Calculations on CsCl-type KH (-1.2% (001) biaxial strain) with optPBE-vdW yield a calculated E_g^dir of 3.785 eV.
Calculations on Ti6PdAs2 in P-62m, No. 189 with HSE06 yield an enthalpy of formation of -0.75 eV per atom.
Calculations on Sr2SiO4 in Fddd with PBEsol yield a Debye temperature from elastic constants of 365.8 K.
With HSE06, we obtain for ordered Rb0.5K0.5O3 in C2/m, No. 12 an enthalpy of formation of -0.33 eV per atom.
Calculations on In3Al3AsN4Sb in Cm, No. 8 with r²SCAN yield an enthalpy of formation of -0.39 eV per atom.
Calculations on ordered Cd0.2Zn0.8Se0.8Te0.2 in Imm2, No. 44 (pressurized to 1 GPa) with HSE06 yield a calculated E_g^dir of 1.688 eV.
With r²SCAN, we obtain for Ba4SbBr5 in Immm, No. 71 an enthalpy of formation of -2.32 eV per atom.
With optB86b-vdW, we obtain for Y4NiCu3 in P4/mmm a V/N of 20.0 Å³/atom.
With HISS, we obtain for ordered W0.5Mo0.5SiC2 in P3m1, No. 156 a calculated band-gap energy of 0.00 eV.
With rVV10, we obtain for 1T-HfS2 in P-3m1 a V/N of 22.7 Å³/atom.
Calculations on ordered Sc0.5In0.5ZrN2 in Cmmm, No. 65 with r²SCAN yield a V/N of 12.1 Å³/atom.
With r²SCAN, we obtain for AgCuZn2 in Pmmn, No. 59 (keeping the PdCuZn2 lattice) a resistivity ρ at 300 K of 4.5 μΩ·cm.
Calculations on ordered SrSe0.8Te0.2 in Immm, No. 71 with HSE06 yield an enthalpy of formation of -2.19 eV per atom.
Calculations on Al3BN4 in P-43m, No. 215 (pressurized to 6 GPa) with LDA yield a calculated E_g^dir of 3.291 eV.
With OFR2, we obtain for Hf2AlN MAX phase a V/N of 15.4 Å³/atom.
Calculations on Sr3BaS4 in Pm-3m with SevenNet-l3i5+D3(BJ) (machine-learned potential) yield a polycrystalline shear modulus in the Voigt-Reuss-Hill approximation of 25.11 GPa, a Hill Young's modulus E_H of 64.14 GPa, an elastic tensor component C11 of 103.2 GPa, an elastic tensor component C12 of 20.30 GPa, an elastic tensor component C44 of 17.75 GPa and a ν (Hill average) of 0.277.
With PBEsol, we obtain for TaMoW3 in I4mm, No. 107 (remark: without LO-TO splitting) a highest-frequency Γ mode without LO–TO splitting of 254 cm^-1.
Calculations on Zn2Cd4SeTe5 in P3m1, No. 156 (+1.5% (0001) biaxial strain) with BEEF-vdW yield an E_strained − E_unstrained of 2.665 meV per atom and an avg. in-plane stress (+ = tension) of 0.950 GPa.
With PBEsol, we obtain for Be2SrAs2 in P-3m1, No. 164 (remark: doubtful) a CBM effective mass of 0.38 m0.
Calculations on AuAg5 in P-62m with AM05 yield a density of states N(E) averaged over approximately E_F ± 0.2 eV of 0.290 states/eV per atom.
Calculations on Ga2AlP2As in P-3m1, No. 164 (pressurized to 6 GPa) with optB88-vdW yield a V/N of 17.0 Å³/atom.
Calculations on ordered SrSe0.5Te0.5 in R3m, No. 160 with r²SCAN yield a wavenumber of the lowest-lying optical phonon at the Brillouin zone centre (negative if imaginary) of 23.68 cm^-1, an average lattice thermal conductivity at 300 K of 2.283 W/mK, a κ_L (⊥ c, 300 K) of 2.602 W/mK, a lattice thermal conductivity κ_L along c at 300 K of 1.643 W/mK and a lattice thermal conductivity (κ_xx + κ_yy + κ_zz)/3 at 300 K with one isotope per element of 2.299 W/mK.
Calculations on HfMoPt4 in Pmmm, No. 47 with HISS yield a calculated band-gap energy of 0.00 eV.
Calculations on IrPt in P4/nmm with HSE06 yield a calculated band-gap energy of 0.00 eV.